DFT-LDA run on (112̄0) Zr₄GaPN₂ surface [#187], 5.0 Å thick finished: work function = 3.82 eV
r2SCAN meta-GGA run on (110) Sc₅MnCu₄ surface [#123], 9.0 Å thick finished: work function = 3.44 eV
HSE06 hybrid DFT run on (100) TiCoNiZn surface [#119], 3.8 Å thick finished: work function = 4.17 eV
r2SCAN+D3(BJ) run on (010) Ca₂RhGeSn surface [#12], 6.6 Å thick finished: work function = 3.61 eV